Calculated properties

| Formula | Method | Total dipole moment [D] |
|---|---|---|
| gaseous Ti(OH)2I2 | ωB97X-D3(BJ) | 0.66 |